DFT results

| Formula | Space group | System | Method | Remark | Result | measured |
|---|---|---|---|---|---|---|
| MgHgSn2P4 | I-42m | (100) surface | r2SCAN+rVV10 | - | ionization potential 4.7 eV | - |
| VWFeCoSi2 | Pmc21 | - | DFT-PBEsol | - | bulk modulus B 259 GPa | - |
| V2O3F2 | C2/m, No. 12 | temperature: 300 | r2SCAN+U+rVV10 | - | four-phonon contribution to the total scattering rate of heat-carrying phonons at 300 K (BTE, r2SCAN+U) 25.7 %; thermal-conductivity-weighted median phonon mean free path Λ50 at 300 K (Boltzmann transport, r2SCAN with Hubbard U) 20.9 nm | - |
| Ca2Al3 | Cmcm, No. 63 | - | r2SCAN+rVV10 | - | mean atomic volume 24 Å³ per atom | - |
| CuAu-ordered Ga2AsP | - | - | DFT-r2SCAN | - | total magnetic moment per atom 0.0 μ_B/atom | - |
| CsSnCl3 | Pna2_1, No. 33 | - | DFT-HSE06 | - | computed VBM–CBM gap 3.2 eV | CsSnCl3 (phase not stated): band gap 2.8 eV |
| YC | C2/m, No. 12 | - | DFT-r2SCAN | - | formation energy per atom -0.4 eV/atom | - |
| Sc3S4 | Cmmm, No. 65 | - | DFT-PBEsol | - | bulk modulus B 79 GPa | - |
| LiV2O2F | P-3m1, No. 164 | - | r2SCAN+U | - | total magnetic moment per atom 0.0 μ_B/atom | - |
| NaAgIn2O4 | P63/mmc | - | DFT-HSE06 | - | computed min. direct gap 2.97 eV; computed band gap including spin-orbit coupling 2.09 eV | - |
| MgRh2Se4(110) surface | Fd-3m, No. 227 | - | r2SCAN+rVV10 | may be polar | surface formation energy 1.1 J/m² | - |
| Li3CdZn2In3As3P3 | Pmm2, No. 25 | - | DD-r2SCANH with spin-orbit coupling | - | computed VBM–CBM gap 1.0 eV | - |
| TiVO3 | R32, No. 155 | - | r2SCAN+U | - | shear modulus of elasticity 86 GPa; Young's modulus (Y) 226 GPa | - |
| orthorhombic MoB | - | - | DFT-PBEsol | - | total magnetic moment per atom 0.0 μ_B/atom | - |
| brannerite-type MgV2O6 | C2/m, No. 12 | - | a fit to the RPA's screening (on r2SCAN's bands) | - | screening parameter μ 1.39 Å⁻¹ | - |
| PdO2 | P42/mnm | - | DFT-r2SCAN | - | volumetric mass density 7.16 g cm⁻³; signed distance to the hull of all other phases (positive above) 47 meV atom⁻¹; crystal binding energy relative to isolated atoms 3.66 eV/atom; N(EF) 0.64 per eV per atom | density 7.44 g/cm³ (rutile, powder, pycnometric) |
| Ag4SeO4 | I-4 | - | HSEsol | - | computed min. direct gap 0.47 eV; volumetric mass density 6.69 g cm⁻³; signed distance to the hull of all other phases (positive above) 66 meV atom⁻¹ | - |
| BeSi2 | Cmcm | - | a learned potential, on a structure that the potential relaxed and DFT didn't | - | V_MLIP (MLIP-relaxed geometry, not DFT-relaxed) 16.32 Å³ per atom; energy of formation ΔEf from a machine-learned interatomic potential at the geometry optimized with that potential rather than DFT 0.355 eV/atom; MLIP energy above competing phases (MLIP-relaxed structure, no DFT relaxation) 355 meV atom⁻¹ | - |
| Hg2WO4 | C2/c, No. 15 | temperature: 300, mass of: Hg, mass: 65.4 | Boltzmann equation in r2SCAN+U+rVV10, with Hg's mass set to 65.4 | - | directionally averaged κL at 300 K from the r2SCAN+U phonon BTE with one element's mass altered 3.07 W m-1 K-1; maximum directional κ_lat at T = 300 K from the phonon BTE with r²SCAN+U force constants and an artificial mass for one element 5.50 W m-1 K-1; lowest directional κL at 300 K (r2SCAN+U, phonon BTE, one element's mass altered) 1.34 W m-1 K-1; κL,max/κL,min at 300 K with the mass of one element modified (r²SCAN+U, BTE) 4.11; average κL without isotope scattering at 300 K (r2SCAN+U BTE, one element's mass changed) 3.07 W m-1 K-1; average frequency-normalised phonon broadening at 300 K from Boltzmann transport in r2SCAN+U with a modified mass for one element 3.11 % | - |
| V3AlC2 | P6_3/mmc, No. 194 | - | DFT-r2SCAN | - | shear modulus of elasticity 163 GPa; Young's modulus (Y) 389 GPa | - |
| Cs3B7O12 | R3m, No. 160 | - | DFT-PBEsol | - | computed min. direct gap 4.29 eV | - |
| Ca9Sn3Si4O16I8 | P1 | - | r2SCAN+rVV10 | - | shear modulus of elasticity 17 GPa; Young's modulus (Y) 45 GPa | - |
| AgBi3 | R-3m | - | r2SCAN+rVV10 | - | bulk modulus B 61 GPa | - |
| wurtzite GaN | P6_3mc, No. 186 | - | AMSET (r2SCAN's bands fitted to HSE06's, with spin-orbit coupling) | - | p-type carrier mobility at 300 K computed with AMSET 88 cm² V⁻¹ s⁻¹; p-type PF_max (AMSET, 300 K) 29.2 μW/(cm K²); AMSET-predicted Seebeck coefficient α at nh = 10¹⁹ cm⁻³ and T = 300 K 395 μV K⁻¹; peak p-type ZT at 300 K with an assumed lattice thermal conductivity 0.57; AMSET-calculated p-type mobility at 300 K along the axis with the second-highest mobility 95 cm² V⁻¹ s⁻¹; Fröhlich scattering rate for holes in the pristine material at 300 K 10.0 per ps | hole mobility 0.001 m²/(V s) (298 K, low field) |
| Tl2SnTe5 | I4/mcm, No. 140 | - | r2SCAN+rVV10 | - | shear modulus of elasticity 14 GPa; Young's modulus (Y) 35 GPa | - |
| K6Ta3Nb3O12(BO3)4(001) surface | Pm, No. 6 | - | DFT-r2SCAN | - | surface formation energy 0.8 J/m² | - |
| NaMgScTeSe2 | R3m | gap: G0W0 | G₀W₀@r2SCAN | - | minimum vertical gap from one-shot GW before the excitonic correction 2.89 eV | - |
| Sc4Si7 | Fmm2, No. 42 | - | DFT-r2SCAN | - | formation energy per atom -0.6 eV/atom | - |
| Ag2BeSiSe4 | I-42m, No. 121 | - | revTPSS | - | computed min. direct gap 0.84 eV | - |
| GeS | Cmcm | - | r2SCAN+rVV10 | - | volumetric mass density 3.63 g cm⁻³; signed distance to the hull of all other phases (positive above) 28 meV atom⁻¹; crystal binding energy relative to isolated atoms 3.84 eV/atom; N(EF) 0.01 per eV per atom | GeS (Pnma): cohesive energy 715 kJ/mol (heats of formation); GeS (amorphous): density 3.31 g/cm³ |
| Sc3AlO | Pm-3m, No. 221 | - | DFT-r2SCAN | - | formation energy per atom -1.6 eV/atom | - |
| sulvanite Cu3VS4 | P-43m | temperature: 300, grain: 50 | r2SCAN+rVV10 | - | LTC in the direction of easiest heat flow at 300 K from the phonon Boltzmann equation at the r2SCAN level 10.85 W m-1 K-1; average LTC at 300 K excluding isotope scattering, from r2SCAN Boltzmann transport calculations 10.97 W m-1 K-1; r2SCAN BTE 4ph share of heat-carrying phonon scattering at T = 300 K 13.6 %; cutoff MFP giving half of the total lattice thermal conductivity at 300 K by the BTE with the r2SCAN meta-GGA 171.9 nm; κL along a at 300 K (BTE, r2SCAN) 10.85 W m-1 K-1; b-axis κl at T = 300 K obtained by solving the BTE with the r²SCAN functional 10.85 W m-1 K-1 | - |